DFT results

Formula	System	Theory	Remark	Segregation energy from an interstitial site in bulk Ir (negative if bound) (most stable site) [eV]
B at the fcc Ir Σ5 (310)[001] symmetric tilt GB	one solute atom per 0.94 nm²	GGA-PBEsol	the same calculation in r2SCAN missed its lab check	-1.95